Simulation summary

monoclinic C<sub>6</sub>H<sub>2</sub>O<sub>2</sub>F<sub>4</sub> (P2<sub>1</sub>/c, #14) by r2SCAN+rVV10 shifted to the HSE06 gap => n(589 nm) at 19° from c 1.57, refractive index at 589 nm for light polarized along b 1.69, refractive index at 589 nm in a direction 37° from the a axis 1.89
C2H5KN3O3PS2 (P-1) by r2SCAN+rVV10 shifted to the HSE06 gap => refractive index at 589 nm for light polarized at 39° to b 1.75, n(589 nm) at 46° from c 1.77, refractive index at 589 nm in a direction 23° from the a axis 1.87
tetragonal Li<sub>2</sub>YPO (P4/mmm, #123) by r2SCAN shifted to the HSE06 gap => refractive index at 589 nm (E ⊥ c) 2.68, n (E ∥ c, λ = 589 nm) 2.61
hexagonal ordered In<sub>0.25</sub>Ga<sub>0.75</sub>Te (P6<sub>3</sub>mc, #186) by r2SCAN+rVV10 shifted to the HSE06 gap => refractive index at 589 nm (E ⊥ c) 3.43, n (E ∥ c, λ = 589 nm) 3.34
monoclinic TlSrO<sub>2</sub>Br (P2<sub>1</sub>/m, #11) by r2SCAN+rVV10 shifted to the HSE06 gap => refractive index at 589 nm for light polarized along b 1.85, n(589 nm) for E ⊥ bc 1.89, n (E ∥ c, λ = 589 nm) 2.02
K3Tm2ScSe6 (C2/m) by r2SCAN+rVV10 shifted to the HSE06 gap => RI (λ = 589 nm, ⊥ ab plane) 2.33, refractive index at 589 nm for light polarized along b 2.53, n (E ∥ a, λ = 589 nm) 2.53
InMoO4F (C2/m) by r2SCAN shifted to the HSE06 gap => refractive index at 589 nm in a direction 3° from the a axis 1.81, refractive index at 589 nm approximately along c* 1.82, refractive index at 589 nm for light polarized along b 1.85
rhombohedral Ba<sub>2</sub>AlRuO<sub>6</sub> (R-3m, #166) by r2SCAN shifted to the HSE06 gap => refractive index at 589 nm (E ⊥ c) 2.39, n (E ∥ c, λ = 589 nm) 2.58
monoclinic Ba<sub>2</sub>P<sub>6</sub>O<sub>17</sub> (P2<sub>1</sub>, #4) by r2SCAN shifted to the HSE06 gap => refractive index at 589 nm for light polarized along b 1.60, n(589 nm) at 8° from c 1.61, RI at 589 nm (almost normal to the bc plane) 1.61
orthorhombic PbGa<sub>2</sub>O<sub>4</sub> (Ama2, #40) by r2SCAN shifted to the HSE06 gap => n (E ∥ a, λ = 589 nm) 1.96, refractive index at 589 nm for light polarized along b 1.97, n (E ∥ c, λ = 589 nm) 2.00
monoclinic Ba<sub>5</sub>Ge<sub>2</sub>N<sub>6</sub> (C2/c, #15) by r2SCAN shifted to the HSE06 gap => RI (λ = 589 nm, ⊥ ab plane) 2.54, n (E ∥ a, λ = 589 nm) 2.55, refractive index at 589 nm for light polarized along b 2.60
Ca3P4O13 (C2/c) by r2SCAN shifted to the HSE06 gap => n(589 nm) at 53° from c 1.63, refractive index at 589 nm for light polarized along b 1.64, refractive index at 589 nm in a direction 35° from the a axis 1.66